{"formula": "GeSe2 in non-crystalline form", "case": "reaction Ge-Se + NH3 → Ge-NH2 + H-Se of one molecule with one Ge-Se bond, one bond chosen as representative, 2.38 Å long, coordination 4 Se at the attacked Ge and 2 Ge at the leaving Se, angle at that Se 80°", "xc": "PBE0-D3(BJ) on r2SCAN+rVV10 geometries", "remark": "the same calculation in r2SCAN+rVV10 missed its lab check on reaction energies; a learned potential made the glass", "ΔE_rxn (vs. free molecule + empty glass, negative = favourable) [eV]": 0.76}
{"formula": "*HCOOH → *CHOH + *O on Ir(111) predosed with chlorine to 7.8 atoms nm⁻²", "case": "simulation cell of 1.03 nm² in the surface plane", "xc": "rev-vdW-DF2", "remark": "not checked against measurements; the layer rearranges into a higher form than its reference, and a lower one may exist; the search may have missed a lower arrangement of the layer", "reaction energy with each species adsorbed separately [eV]": 0.81}
{"formula": "(110) diamond surface with H coverage", "case": "reaction H* + H* → H2(g) (recombinative desorption) at two bonded surface atoms (C-H and C-H), 1.07 nm² slab cell", "xc": "RPBE//r2SCAN+rVV10", "remark": "not checked against measurements", "ΔE to the non-interacting products (reaction energy) [eV]": 3.02, "E_rxn, adsorbed final state, no desorption [eV]": 3.04, "energy of desorption of the gaseous product [eV]": -0.02}
{"formula": "the reaction AlF2* → AlF* + F* on Al/Ru-terminated RuAl(110)", "xc": "RPBE//rev-vdW-DF2", "remark": "this method puts whole depositions too far uphill", "reaction energy with each species adsorbed separately [eV]": 0.48}
{"formula": "hydroxylated hexagonal La2O3(0001) with a surface OH concentration of 10.0 × 10¹⁴ cm⁻²", "case": "reaction O-H* + ZrCl4 → O-ZrCl3* + HCl (first ligand exchange), 1.20 nm² slab cell", "xc": "ωB97M-V//r2SCAN+rVV10", "remark": "not checked against measurements", "reaction energy from separated reactants to separated products [eV]": -2.75, "reaction energy for the lowest-energy site found, between separated reactants and separated products [eV]": -2.88, "reaction energy excluding product desorption (separated reactants to adsorbed products) [eV]": -3.30, "energy of desorption of the gaseous product [eV]": 0.55}
{"formula": "pristine Co(0001) surface", "case": "reaction AlMe2* → AlMe* + Me* (further dissociation; following AlMe3 → AlMe2* + Me*; the grafted Al is bonded to three Co of the surface), 0.84 nm² slab cell", "xc": "rev-vdW-DF2//r2SCAN+rVV10", "remark": "not checked against measurements", "reaction energy ΔE [eV]": -0.45, "reaction energy to the product at the most stable site found [eV]": -0.46}
{"formula": "Cu(CF3C(O)CC(CF3)O)* → Cu* + CF3C(O)CC(CF3)O* on the Al/Cu-terminated θ-CuAl2(101) surface", "xc": "optB88-vdW//rev-vdW-DF2", "remark": "this method puts whole depositions too far uphill", "reaction energy with each species adsorbed separately [eV]": -0.35}
{"formula": "the reaction CHCHCH* → CHCHC* + H* on Al-terminated NiAl(100)", "xc": "rev-vdW-DF2", "remark": "not checked against measurements", "reaction energy with each species adsorbed separately [eV]": 1.02}
{"formula": "dissociation of adsorbed H2 into 2 adsorbed H atoms on Rh(100)", "xc": "r2SCAN+rVV10//rev-vdW-DF2", "remark": "not checked against measurements", "reaction energy with each species adsorbed separately [eV]": -1.20}
{"formula": "loss of one H atom from adsorbed CH3C(CH2)CH3 to the surface, forming CH3C(CH2)CH2* and H*, on Al-terminated Ni2Al3(10-11)", "xc": "optB88-vdW//rev-vdW-DF2", "remark": "not checked against measurements", "reaction energy with each species adsorbed separately [eV]": -0.17}
{"formula": "*BH3 → *BH2 + *H on Ru(10-15) predosed with boron to 11.8 atoms nm⁻²", "case": "simulation cell of 1.35 nm² in the surface plane", "xc": "RPBE//rev-vdW-DF2", "remark": "not checked against measurements", "reaction energy with each species adsorbed separately [eV]": -0.13}
{"formula": "otherwise uncovered (10-10) surface of GaN", "case": "reaction Cl* + H* → HCl(g) (recombinative desorption) at two top atoms that face each other across a trough (Ga-Cl and N-H), 1.32 nm² slab cell", "xc": "RPBE//r2SCAN+rVV10", "remark": "not checked against measurements", "ΔE to the non-interacting products (reaction energy) [eV]": 2.23}
{"formula": "Ge(110) covered by 1 ML H (one per top Ge atom)", "case": "etch step (*Ge)(*GeH)GeBr2 + Br(g) → (*GeH)GeBr3 + *Ge• (Br• breaking the Ge-Ge back bond; once the site has reacted with 1 HBr), lateral cell area of 1.36 nm²", "xc": "RPBE//r2SCAN+rVV10", "remark": "not checked against measurements; without the halogen atom's spin-orbit coupling", "reaction energy relative to the separated reactants [eV]": -2.40}
{"formula": "SiI3N(C(CH3)(NCH(CH3)2))(CH(CH3)2)* → iPr-amd* + SiI3* on the Co/Si-terminated CoSi2(110) surface", "case": "iPr-amd: N,N'-diisopropylacetamidinate", "xc": "rev-vdW-DF2", "remark": "not checked against measurements; a lower, chelated state may have been missed", "reaction energy with each species adsorbed separately [eV]": -2.08}
{"formula": "surface reaction SiF3N(CH3)2_ads → SiF2N(CH3)2_ads + F_ads on NiSi(010) terminated by both Ni and Si atoms (axis convention b < a < c)", "xc": "optB88-vdW//rev-vdW-DF2", "remark": "not checked against measurements", "reaction energy with each species adsorbed separately [eV]": -1.09}
{"formula": "H2(ads) → 2 H(ads) on Si-terminated Mo3Si(110), Cl precoverage 8.9 nm⁻²", "case": "simulation cell of 1.35 nm² in the surface plane", "xc": "rev-vdW-DF2", "remark": "not checked against measurements", "reaction energy with each species adsorbed separately [eV]": -0.41}